DFT results

interstitial hydrogen near the interface between amorphous Al2O3 and the underlying amorphous In3GaZn2O8, 0.2 Å from interface 2 in a-Al2O3, bonded to 1 O for q = +1 and to 1 Ga for q = -1; TASK (remark: one site in one model; a metastable level in HSE06; the H stays a proton, with its electrons on the stack's own atoms; the same calculation in HSE06 missed its lab check); transition level above valence band of amorphous In3GaZn2O8 (0/-1) 1.31 eV
La-decorated O vacancy (2 adjacent Hf replaced with 2 La) in the vicinity of the a-HfO2-on-a-In3GaZn2O8 interface, 0.1 Å from interface 1 on the amorphous HfO2 side; HISS (remark: one site in one model; a metastable level in HSE06; the same calculation in HSE06 missed its lab check); transition level above valence band of amorphous In3GaZn2O8 (+2/+1) 1.79 eV; transition level above valence band of amorphous In3GaZn2O8 (+1/0) 1.09 eV